crystal; symmetry; case; theory; remark; result; experiment
TiHfCN; P4/mmm; under -1% of biaxial strain in the (001) plane (on the ordered crystal's own axes); LAK; -; D(E) averaged from about 0.4 eV below to about 0.4 eV above EF 0.247 states/eV per atom; -
MgV2O6; C2/m; neutral V vacancy, 27-atom cell, from the pure elements; GGA-PBE; -; E_form 10.69 eV; -
In5GaP5Sb; P3m1; selenium substitutional on phosphorus (Se_P) (site 3 of 5), 5% Se doping; GGA-PBE; -; "a 4.263 angstrom; c 20.89 angstrom; average bond length at the dopant site (4 nearest neighbors) 2.767 angstrom; relative variation of the volume per atom 1.287 %"; -
GaAlSe3; Cm; -; HSE06@PBE; -; calculated VBM–CBM gap 1.37 eV; -
ordered Ge0.5SiSn0.5C; P3m1; (11-20) face, slab thickness = 3.5 Å; GGA-PBEsol; -; electron affinity (EA) 4.17 eV; -
HCdOCl; P63mc; fluorine substitutional on oxygen (F_O), substituted fraction x = 1/8; GGA-PBE; -; "calculated largest Eg near the Fermi energy 2.259 eV; calculated HOMO-LUMO energy gap ΔEHL 0.000 eV"; -
Hf10CuSn7; P-31m; neutral tin-on-hafnium antisite defect (Sn_Hf) (14-fold site), supercell of 36 atoms; GGA-PBE; -; D(E) averaged from about 0.4 eV below to about 0.4 eV above EF 0.526 states/eV per atom; -
ordered Ge0.25Si0.75O2; P2/m; -; r²SCAN; -; "calculated largest Eg near the Fermi energy 4.670 eV; calculated HOMO-LUMO energy gap ΔEHL 4.670 eV"; -
CoNiSi4; R-3m; (11-20) face, slab thickness = 5.7 Å; GGA-PBEsol; -; surface formation energy 1.85 J/m^2; -
CaZn2Sb2; P-3m1; -; GGA-PBEsol; -; D(E) averaged from about 0.4 eV below to about 0.4 eV above EF 0.066 states/eV per atom; -
Sr4SiIBr3; P-43m; neutral bromine-on-silicon antisite defect (Br_Si), supercell size: 36 atoms, reference: pure elements; MACE-MPA-0+D3(BJ) (machine-learned potential); -; E_form -2.40 eV; -
RuPdSi4; R-3m; (11-20) face, slab thickness = 8.1 Å; GGA-PBE; -; electron work function 4.62 eV; -
Pd2LiBi; Fm-3m; (110) surface, 9.1 Å film; GGA-PBEsol; -; "mean nearest-neighbor separation 2.670 angstrom; distance between the top and bottom atomic planes of the slab 7.571 angstrom; smallest interatomic separation 2.581 angstrom"; -
AgTlSe2; R3m; (11-20) face, slab thickness = 4.3 Å; GGA-PBEsol; -; electron affinity (EA) 4.60 eV; -
ordered NaSbSe1.75S0.25; R3m; -; PET-OMat-S (machine-learned potential); -; ΔEf -0.63 eV/atom; -
cubic MnZrF6; Fm-3m; Sc substituting for Zr, 1 in 4; GGA-PBEsol; -; "a 8.114 angstrom; average bond length at the dopant site (6 nearest neighbors) 2.054 angstrom; relative variation of the volume per atom -3.518 %"; -
Ge5Si; Cm; neutral germanium monovacancy (V_Ge) (next to 2 Ge and 2 Si), supercell of 30 atoms; LDA; -; calculated HOMO-LUMO energy gap ΔEHL 0.000 eV; -
NaBi; -; (110)-cut slab, approx. thickness: 12 Å, orientation: {100} (parent cubic basis), substitution: Cd for outermost Na; PBE+rVV10L; -; electron work function 4.37 eV; -
PtNiGe2; Pmn21; -; SevenNet-l3i5 (machine-learned potential); -; ΔEf -0.42 eV/atom; -
SrPd2As2; I4/mmm; Ge substituting for As, 1 in 10; GGA-PBEsol; -; substitutional energy 0.04 eV; -
GaBAs2; P3m1; -; GGA-PBE; -; "a 3.718 angstrom; c 12.52 angstrom; crystal density 5.106 g/cm^3; mean nearest-neighbor separation 2.226 angstrom; smallest interatomic separation 2.096 angstrom"; -
ZrTiTaN3; P3m1; -; vdW-DF-C09; -; D(E) averaged from about 0.4 eV below to about 0.4 eV above EF 0.376 states/eV per atom; -
Cr3P; I-4; Co substituting for Cr (next to 12 Cr and 2 P), 8.33% Co; GGA-PBE; -; "a 9.078 angstrom; c 4.469 angstrom; average bond length at the dopant site (14 nearest neighbors) 2.652 angstrom"; -
CoNi2Si6; Immm; (001) face, slab thickness = 17.0 Å; GGA-PBEsol; -; calculated VBM–CBM gap 0.00 eV; -
Hf2ZrS3Se3; -; two-dimensional (2D) nanosheet; LDA; -; valence band maximum below the vacuum level 5.95 eV; -
ordered Zr0.4Ti0.6N; C2/m; -; GGA-PBE; -; smallest interatomic separation 2.115 angstrom; -
NaMgAs; P4/nmm; (100) face, slab thickness = 10.9 Å; rev-vdW-DF2; -; valence band maximum below the vacuum level 4.38 eV; -
NaNbO3; R3c; (11-20) face, slab thickness = 10.8 Å; LDA; -; electron affinity (EA) 4.23 eV; -
W; Im-3m; neutral hydrogen in an interstitial position (H_i), supercell size: 32 atoms, reference: pure elements; r2SCAN+SOC; doubtful: it includes the strain energy of another functional's geometry; E_form 1.00 eV; -
BiInSb2Te6; Cm; sheet, 2 layers; PBE+D3(BJ); -; "mean nearest-neighbor separation 2.998 angstrom; thickness t measured between outermost atomic centres 17.43 angstrom; mean layer spacing 10.01 angstrom"; -
HfGeO4; I41/a; niobium substitutional on germanium (Nb_Ge), substituted fraction x = 1/4; HSE03; -; "calculated largest Eg near the Fermi energy 3.293 eV; calculated HOMO-LUMO energy gap ΔEHL 1.600 eV; M_tot per cell 1 μ_B; largest single-site spin moment (m_max) 0.430 μ_B"; -
low cristobalite (SiO2); -; (001) face, slab thickness = 7.1 Å; HSE; -; calculated VBM–CBM gap 5.17 eV; bulk SiO2 (phase not stated): band gap = 9.0 eV (300 K)